Simulation summary

We ran r2SCAN+rVV10 on the etch step (*NH)(*O)2SiF + H2O(g) → (*NH)(*O)SiF(OH) + *OH (H2O breaking the Si-O back bond; NH in place of one of the site's O neighbours) on α-cristobalite SiO2(101) surface with 4.9 single silanols/nm² (simulation box with 1.63 nm² in-plane area) and found that its highest occupied level of the slab (before the step, relative to vacuum) is -7.45 eV, its lowest unoccupied level of the slab (before the step, relative to vacuum) is -1.46 eV and its change in the cell's outward dipole (at the transition state, from the surface before the step) is 0.09 e Å.

We ran r2SCAN+rVV10 on the etch step (*Ge)GeF3 + HF(g) + HF(g) → *GeH + GeF4(g) + HF(g) (HF breaking the last Ge-Ge back bond, with a second HF as the proton's relay; once the site has reacted with 2 HF) on Ge(100)(2×1) with two H atoms per dimer (one on each Ge) (simulation box with 1.28 nm² in-plane area) (remark: its k-points omit Γ, so the gap may be too wide) and found that its highest occupied level of the slab (before the step, relative to vacuum) is -5.47 eV and its lowest unoccupied level of the slab (before the step, relative to vacuum) is -3.99 eV.